Calculations on BaHf₄N₆(111) surface (space group Cmmm) with r2SCAN yield an ionisation energy of 3.6 eV.
With r2SCAN, we obtain for Er₄Ir₇Ge₆(100) surface (space group Im-3m) a surface energy of 2.0 J/m².
With r2SCAN, we obtain for a neutral v_{O} center in Th₂Ta₂O₉ (space group C222₁) (O-rich) a defect formation energy of 6.2 eV.
With r2SCAN+rVV10, we obtain for InCrNbO₇ (space group P-3) a crystallographic density Dx of 4.56 g/cc, a decomposition energy (negative if stable) of 92 meV/atom and an atomization energy per atom of 5.44 eV per atom.
With r2SCAN, we obtain for SrCa₃Ni₁₃ (space group R3m) a crystallographic density Dx of 6.43 g/cc, a decomposition energy (negative if stable) of 59 meV/atom and an electronic density of states at the Fermi level N(EF) of 0.72 per eV per atom.
Calculations on IrPt₆CuSi₄ (space group P-43m) with r2SCAN yield a rigidity modulus of 72 GPa and a Young's modulus E of 194 GPa.
With r2SCAN, we obtain for Fe₂Rh₃Zn(11-20) surface (space group P-3m1) an electron work function of 4.7 eV.
Calculations on TlCa₃InTe₄ (space group P3m1) with r2SCAN yield a crystallographic density Dx of 5.24 g/cc, a decomposition energy (negative if stable) of 30 meV/atom and an atomization energy per atom of 3.57 eV per atom.
Calculations on AlNbF₈ (space group P-1) with optB86b-vdW yield a crystallographic density Dx of 3.38 g/cc and a decomposition energy (negative if stable) of 2 meV/atom.
Calculations on CsPb₂₆Se₂₆F (space group R3m) with HSEsol yield an average volume per atom of 28 A^3/atom.
With PBEsol, we obtain for SrYZr8C3N7 (space group P2/m) a magnetic moment of 0.0 μB/atom.
With r2SCAN, we obtain for NiIrP6 (space group Pn-3) an average volume per atom of 16 A^3/atom.